Q: What does transition-state theory on r2SCAN+rVV10 give for the reaction O-H* + MoCl5 → O-MoCl4* + HCl at a full inhibitor layer of (dimethylamino)trimethylsilane (bound by SiMe3(NMe2) + H* → SiC3H9* + C2H7N; 3.1 per nm²), less one molecule per cell, on OH-covered m-HfO$_{2}$($\bar{1}$11) (terminal hydroxyls: 2.3 nm⁻², bridging hydroxyls: 2.3 nm⁻²) (in-plane cell area 1.31 nm², pressure of the gas 10 Pa) (remark: not checked against measurements; from a constrained structure, not a true saddle; the reference layer relaxed to a lower form; with estimated vibrations)?
A: The log10 of the net rate per site in s⁻¹ at 250 °C, ignoring competing reactions is 4.1, the log10 of the net rate per site in s⁻¹ at 400 °C, ignoring competing reactions is 3.9 and the log10 of the net rate per site in s⁻¹ at 550 °C, ignoring competing reactions is 3.6.

Task: estimate the r2SCAN+rVV10 result for the reaction [C2H3O2]* + RuCpEt(CO)2 → [C2H3O2]Ru(C5H5)Et(CO)* + CO (RuCpEt(CO)2 = dicarbonyl(cyclopentadienyl)(ethyl)ruthenium) at a full inhibitor layer of acetic acid (bound by AcOH → C2H3O2* + ½ H2; 5.6 per nm²) on pristine TiN(100) (lateral cell area: 1.78 nm²) (remark: not checked against measurements; from a constrained structure, not a true saddle).
Answer: transition-state level, with the zero of energy at the separated reactants 4.70 eV and activation barrier from the adsorbed state 5.17 eV

Q: What does r2SCAN+rVV10 give for the reaction C7H18NSi* + H2O → SiMe3(NEt2) + OH* at a full inhibitor layer of (diethylamino)trimethylsilane (bound by SiMe3(NEt2) → SiC7H18N* + ½ H2; 2.0 per nm²) on clean W(110) surface (lateral cell area: 1.48 nm²)?
A: The d$_{TS}$(H–C) of the bond formed in the reaction is 1.66 angstrom, the d$_{TS}$(O–H) of the bond cleaved in the reaction is 1.02 angstrom, the C-W interatomic distance at the TS geometry (min. of 3 bonds broken in the reaction) is 2.35 angstrom, the longest carbon–tungsten distance in the transition state among the 3 such bonds broken in the reaction is 3.95 angstrom, the d$_{TS}$(N–W) of the bond cleaved in the reaction is 2.88 angstrom and the TS imaginary frequency (lower bound) is 146 cm-1.

Task: estimate the transition-state theory on ωB97M-V//r2SCAN+rVV10 result for the reaction O-H* + Ru(tmm)(CO)3 → O-Ru(CO)3(tmm·H)* (Ru(tmm)(CO)3 = tricarbonyl(trimethylenemethane)ruthenium) at a full inhibitor layer of (dimethylamino)dimethyl(3,3,3-trifluoropropyl)silane (bound by SiMe2(C2H4CF3)(NMe2) + H* → SiC5H10F3* + C2H7N; 2.1 per nm²) on amorphous SiO2 with 4.1 OH per nm² (1.45 nm² cell, gas at 10 Pa) (remark: not checked against measurements; from a constrained structure, not a true saddle; one patch of a glass that a learned potential made; the product can fall back, so it assumes a further step that takes 1 s; the slab has a lower form; with estimated vibrations).
Answer: log10 of the net rate per site in s⁻¹ at 150 °C, ignoring competing reactions -13.8, log10 of the net rate per site in s⁻¹ at 250 °C, ignoring competing reactions -13.9 and log10 of the net rate per site in s⁻¹ at 350 °C, ignoring competing reactions -14.0

Q: What does r2SCAN+rVV10 give for hydridodimethylaluminium adsorbed on a full inhibitor layer of butanethiol (bound by BuSH → C4H9S* + ½ H2; 6.1 per nm²) on bare Cu(111) (1.48 nm² cell)?
A: The d(Al_mol···C_inh), shortest is 2.91 angstrom, the z-position of the precursor Al relative to the top heavy atom of the undisturbed layer is 2.7 angstrom and the net Bader charge of the adsorbed molecule is 0.01 e.

Q: What does r2SCAN+rVV10 give for the reaction Ru(EtCp)2 → C14H17Ru* + H* (by C-H scission; Ru(EtCp)2 = bis(ethylcyclopentadienyl)ruthenium) at a full inhibitor layer of chlorotrimethylsilane (bound by SiMe3Cl → SiC3H8Cl* + ½ H2; 2.5 per nm²), less one molecule per cell, on clean Ru(0001) surface (lateral cell area: 1.57 nm²) (remark: the inhibitors move aside, over an unknown barrier)?
A: The transition-state Bader charge of the reacting Ru atom is 0.08 e, the transition-state Bader charge of the reacting C atom is -0.23 e and the transition-state Bader charge of the reacting H atom is 0.01 e.